With r2SCAN, we obtain for SrGa2As2 (R-3m) a magnetization M of 0.00 Bohr magnetons per atom.